Formula  Space group  System  Theory  Strain energy per atom [meV per atom]  avg. in-plane stress (+ = tension) [GPa]
In7Ni4Sb  R3m, rhombohedral  +2.4% biaxial strain in the (0001) plane  CHGNet 0.3.0 (machine-learned potential)  3.163  1.105